IrBa2O3(001) (Immm, No. 71), 13.3 Å film by DFT-r2SCAN => density of states N(E) averaged over approximately EF ± 0.2 eV 0.279 states/eV per atom
NiSc2La(110) (P4/mmm, No. 123), 6.9 Å film by DFT-HSE06 => density of states N(E) averaged over approximately EF ± 0.2 eV 1.220 states/eV per atom
In2ZnIr(11-20) (P63/mmc, No. 194), 11.1 Å film by DFT-PBEsol => density of states N(E) averaged over approximately EF ± 0.2 eV 0.386 states/eV per atom
ZnRh2Ba2(11-20) (R-3m, No. 166), 4.4 Å film by DFT-r2SCAN => density of states N(E) averaged over approximately EF ± 0.2 eV 0.393 states/eV per atom
SnRuCa(100) (P4/nmm, No. 129), 13.5 Å film by DFT-HSE06 => density of states N(E) averaged over approximately EF ± 0.2 eV 0.311 states/eV per atom
Ti2Se3 (P21/m), (010) surface, 5.3 Å film by DFT (LDA) => density of states N(E) averaged over approximately EF ± 0.2 eV 0.608 states/eV per atom
In3AsSb2(100) (C2/m, No. 12), 9.1 Å film by SG4 => density of states N(E) averaged over approximately EF ± 0.2 eV 0.419 states/eV per atom
AlIr2W(110) (P4/mmm, No. 123), 10.0 Å film by HSE12s+SOC => density of states N(E) averaged over approximately EF ± 0.2 eV 0.464 states/eV per atom
AuAg3 (Cmcm), (001) surface, 9.4 Å film by rMS-RPBEl => density of states N(E) averaged over approximately EF ± 0.2 eV 0.246 states/eV per atom
LaRhSi2 (Cmcm) by rev-vdW-DF2 => density of states N(E) averaged over approximately EF ± 0.2 eV 0.504 states/eV per atom
Al4Ni2NbTa(010) (Cm, No. 8), 3.8 Å film by DFT-PBEsol => density of states N(E) averaged over approximately EF ± 0.2 eV 0.802 states/eV per atom
Ga3Rh2Ru (P4/mmm, No. 123) by MS1 => density of states N(E) averaged over approximately EF ± 0.2 eV 0.268 states/eV per atom
GaIn2Mg3, (010)-oriented slab, about 14 Å thick ({110} on the underlying tetragonal axes) by DFT-r2SCAN (remark: doubtful) => density of states N(E) averaged over approximately EF ± 0.2 eV 0.382 states/eV per atom
Mo6Nb2Ti(001) (P-1, No. 2), 15.1 Å film by DFT-PBEsol => density of states N(E) averaged over approximately EF ± 0.2 eV 0.793 states/eV per atom
La3GeN, (100)-oriented slab, about 10 Å thick (on the ordered crystal's own axes), with Gd for the outermost La by DFT-r2SCAN => density of states N(E) averaged over approximately EF ± 0.2 eV 0.652 states/eV per atom, spin polarization near the Fermi level 24.49 %, highest spin magnetic moment among all atomic sites 6.964 Bohr magnetons
GaCuPd(100) (I4mm, No. 107), 7.7 Å film by BEEF-vdW => density of states N(E) averaged over approximately EF ± 0.2 eV 0.497 states/eV per atom